DFT results

Crystal, Space group, Case, Method, Result
trigonal Mg7HgTa4O18, P3, gap: G0W0, the Bethe-Salpeter equation (on r²SCAN's bands), BSE binding energy of the lowest singlet exciton 1.007 eV; splitting between the lowest singlet and the lowest bright exciton 0.000 meV; energy spacing from the lowest singlet exciton (S1) to the first nondark one 0.000 meV; total oscillator strength of the lowest bright exciton 0.50 per nm³; lowest bright exciton oscillator strength for optimally polarised light 0.8 per nm³; exciton singlet–triplet splitting 312.2 meV
trigonal K2Ga2Sb2O7, P-3, gap: G0W0, the Bethe-Salpeter equation (on r²SCAN's bands), BSE binding energy of the lowest singlet exciton 1.031 eV; splitting between the lowest singlet and the lowest bright exciton 0.000 meV; energy spacing from the lowest singlet exciton (S1) to the first nondark one 0.000 meV; total oscillator strength of the lowest bright exciton 4.38 per nm³; lowest bright exciton oscillator strength for optimally polarised light 6.6 per nm³; exciton singlet–triplet splitting 641.6 meV
monoclinic Cs2(NO3)Cl, Cm, gap: G0W0, the Bethe-Salpeter equation (on r²SCAN's bands), BSE binding energy of the lowest singlet exciton 4.177 eV; splitting between the lowest singlet and the lowest bright exciton 3356 meV; energy spacing from the lowest singlet exciton (S1) to the first nondark one 2979 meV; total oscillator strength of the lowest bright exciton 0.22 per nm³; lowest bright exciton oscillator strength for optimally polarised light 0.7 per nm³; exciton singlet–triplet splitting 415.1 meV
VSbO4, C2/c, gap: G0W0, the Bethe-Salpeter equation (on r²SCAN's bands), BSE binding energy of the lowest singlet exciton 0.365 eV; splitting between the lowest singlet and the lowest bright exciton 0.000 meV; energy spacing from the lowest singlet exciton (S1) to the first nondark one 0.000 meV; total oscillator strength of the lowest bright exciton 2.16 per nm³; lowest bright exciton oscillator strength for optimally polarised light 6.5 per nm³; exciton singlet–triplet splitting 130.0 meV
orthorhombic ScOI, Pmmn, -, the Bethe-Salpeter equation (on r²SCAN's bands), BSE binding energy of the lowest singlet exciton 0.372 eV; splitting between the lowest singlet and the lowest bright exciton 210 meV; total oscillator strength of the lowest bright exciton 2.90 per nm³; lowest bright exciton oscillator strength for optimally polarised light 8.7 per nm³; exciton singlet–triplet splitting 17.9 meV
rhombohedral CsTaB6O12, R-3c, gap: G0W0, the Bethe-Salpeter equation (on r²SCAN's bands), BSE binding energy of the lowest singlet exciton 2.095 eV; splitting between the lowest singlet and the lowest bright exciton 101 meV; energy spacing from the lowest singlet exciton (S1) to the first nondark one 101 meV; total oscillator strength of the lowest bright exciton 0.15 per nm³; lowest bright exciton oscillator strength for optimally polarised light 0.2 per nm³; exciton singlet–triplet splitting 226.7 meV
monoclinic Zn(NH3)I, C2/m, -, the Bethe-Salpeter equation (on r²SCAN's bands), BSE binding energy of the lowest singlet exciton 0.435 eV; splitting between the lowest singlet and the lowest bright exciton 0.000 meV; exciton singlet–triplet splitting 564.1 meV
N2O5, C2/c, gap: G0W0, the Bethe-Salpeter equation (on r²SCAN's bands), BSE binding energy of the lowest singlet exciton 4.191 eV; splitting between the lowest singlet and the lowest bright exciton 1566 meV; energy spacing from the lowest singlet exciton (S1) to the first nondark one 684 meV; total oscillator strength of the lowest bright exciton 0.15 per nm³; lowest bright exciton oscillator strength for optimally polarised light 0.5 per nm³; exciton singlet–triplet splitting 536.5 meV
Ca3C3Cl2, Cmcm, -, the Bethe-Salpeter equation (on r²SCAN's bands), BSE binding energy of the lowest singlet exciton 0.507 eV; splitting between the lowest singlet and the lowest bright exciton 279 meV; total oscillator strength of the lowest bright exciton 0.68 per nm³; lowest bright exciton oscillator strength for optimally polarised light 2.0 per nm³; exciton singlet–triplet splitting 89.7 meV
tetragonal CsHS, P4/nmm, -, the Bethe-Salpeter equation (on r²SCAN's bands), BSE binding energy of the lowest singlet exciton 0.763 eV; exciton singlet–triplet splitting 468.5 meV
cubic K3VO4, P2_13, gap: G0W0, the Bethe-Salpeter equation (on r²SCAN's bands), BSE binding energy of the lowest singlet exciton 3.016 eV; energy spacing from the lowest singlet exciton (S1) to the first nondark one 312 meV; exciton singlet–triplet splitting 318.7 meV
cubic Cs2TlBiF6, Fm-3m, -, the Bethe-Salpeter equation (on r²SCAN's bands), BSE binding energy of the lowest singlet exciton 0.479 eV; splitting between the lowest singlet and the lowest bright exciton 0.000 meV; total oscillator strength of the lowest bright exciton 2.78 per nm³; lowest bright exciton oscillator strength for optimally polarised light 2.8 per nm³
orthorhombic Hg(NH2)Cl, Pmma, -, the Bethe-Salpeter equation (on r²SCAN's bands), BSE binding energy of the lowest singlet exciton 0.490 eV; energy spacing from the lowest singlet exciton (S1) to the first nondark one 295 meV
K2TlAgF6, R3, -, the Bethe-Salpeter equation (on r²SCAN's bands), BSE binding energy of the lowest singlet exciton 1.795 eV; splitting between the lowest singlet and the lowest bright exciton 709 meV; total oscillator strength of the lowest bright exciton 0.13 per nm³; lowest bright exciton oscillator strength for optimally polarised light 0.2 per nm³; exciton singlet–triplet splitting 283.6 meV
HgAsO3, P-31m, -, the Bethe-Salpeter equation (on r²SCAN's bands), BSE binding energy of the lowest singlet exciton 0.186 eV; splitting between the lowest singlet and the lowest bright exciton 0.000 meV; energy spacing from the lowest singlet exciton (S1) to the first nondark one 0.000 meV; total oscillator strength of the lowest bright exciton 0.49 per nm³; lowest bright exciton oscillator strength for optimally polarised light 1.5 per nm³
K3PdCl5, Pnma, -, the Bethe-Salpeter equation (on r²SCAN's bands), BSE binding energy of the lowest singlet exciton 2.634 eV; energy spacing from the lowest singlet exciton (S1) to the first nondark one 1810 meV; exciton singlet–triplet splitting 587.4 meV
rhombohedral MgCr2O7, R-3, -, the Bethe-Salpeter equation (on r²SCAN's bands), BSE binding energy of the lowest singlet exciton 2.459 eV; splitting between the lowest singlet and the lowest bright exciton 464 meV; energy spacing from the lowest singlet exciton (S1) to the first nondark one 0.000 meV; total oscillator strength of the lowest bright exciton 0.19 per nm³; lowest bright exciton oscillator strength for optimally polarised light 0.3 per nm³; exciton singlet–triplet splitting 464.2 meV
orthorhombic Ge2ON2, Cmc2_1, -, the Bethe-Salpeter equation (on r²SCAN's bands), BSE binding energy of the lowest singlet exciton 0.338 eV; splitting between the lowest singlet and the lowest bright exciton 0.000 meV; total oscillator strength of the lowest bright exciton 0.30 per nm³; exciton singlet–triplet splitting 88.0 meV
Ba2PdTiO6, P3m1, -, the Bethe-Salpeter equation (on r²SCAN's bands), BSE binding energy of the lowest singlet exciton 1.407 eV; splitting between the lowest singlet and the lowest bright exciton 993 meV; total oscillator strength of the lowest bright exciton 1.63 per nm³; lowest bright exciton oscillator strength for optimally polarised light 4.9 per nm³; exciton singlet–triplet splitting 334.2 meV
rhombohedral K2Be2O3, R-3m, gap: G0W0, the Bethe-Salpeter equation (on r²SCAN's bands), BSE binding energy of the lowest singlet exciton 0.813 eV; energy spacing from the lowest singlet exciton (S1) to the first nondark one 813 meV; exciton singlet–triplet splitting 57.6 meV
trigonal Zn(OH)2, P-3m1, -, the Bethe-Salpeter equation (on r²SCAN's bands), BSE binding energy of the lowest singlet exciton 0.517 eV; exciton singlet–triplet splitting 61.1 meV
orthorhombic Ti2O3F2, Cmmm, -, the Bethe-Salpeter equation (on r²SCAN's bands), BSE binding energy of the lowest singlet exciton 0.784 eV; splitting between the lowest singlet and the lowest bright exciton 118 meV; total oscillator strength of the lowest bright exciton 3.53 per nm³; lowest bright exciton oscillator strength for optimally polarised light 10.6 per nm³; exciton singlet–triplet splitting 32.3 meV
rock-salt KH, -, -, the Bethe-Salpeter equation (on r²SCAN's bands), BSE binding energy of the lowest singlet exciton 1.083 eV; splitting between the lowest singlet and the lowest bright exciton 0.000 meV; total oscillator strength of the lowest bright exciton 12.27 per nm³; exciton singlet–triplet splitting 444.6 meV
elpasolite Cs2KAlF6, Fm-3m, gap: HSE06, the Bethe-Salpeter equation (on r²SCAN's bands), BSE binding energy of the lowest singlet exciton 1.413 eV; splitting between the lowest singlet and the lowest bright exciton 265 meV; total oscillator strength of the lowest bright exciton 15.24 per nm³; lowest bright exciton oscillator strength for optimally polarised light 15.2 per nm³; exciton singlet–triplet splitting 226.1 meV